formula & method & ΔG_seg at grain boundaries [eV] & lowest site segregation energy ΔE_seg [eV] & solute misfit volume [Å3] \\
\hline
Te in an hcp Co matrix (T = 550 K) & r²SCAN & -0.314 & -0.473 & 9.624 \\
solid solution of cobalt in ruthenium at a temperature of 700 K & r²SCAN & -0.303 & -0.580 & -2.318 \\
Si in Ta at 650 K & r²SCAN & -1.446 & -1.652 & -4.976 \\
Sb in an hcp Co matrix (T = 600 K) & r²SCAN & -0.263 & -0.516 & 9.093 \\
Co in Cu at 550 K & r²SCAN & -0.066 & -0.074 & 0.419 \\
solid solution of hydrogen in titanium at a temperature of 750 K & r²SCAN & -0.044 & -0.182 & 1.585 \\
solid solution of bismuth in tungsten at a temperature of 600 K & r²SCAN & -2.478 & -2.946 & 6.495 \\
solid solution of silicon in iridium at a temperature of 550 K & r²SCAN & -0.936 & -1.400 & -1.758 \\
solid solution of lithium in tantalum at a temperature of 650 K & r²SCAN & -1.040 & -0.964 & -3.282 \\
solid solution of tungsten in platinum at a temperature of 750 K & r²SCAN & 0.040 & -0.300 & -0.119 \\
Hf in Pt at 550 K & r²SCAN & -0.030 & -0.332 & 3.617 \\
Zr in hcp Co at 400 K & r²SCAN & -0.568 & -0.709 & 10.858 \\
Tc in Co at 400 K & r²SCAN & -0.425 & -0.774 & 4.369 \\
Ta in Co at 700 K & r²SCAN & -0.589 & -1.138 & 6.799 \\
Nb in Ru at 600 K & r²SCAN & -0.311 & -0.391 & 4.008 \\
Al in Mo at 650 K & r²SCAN & -0.236 & -0.445 & -1.375 \\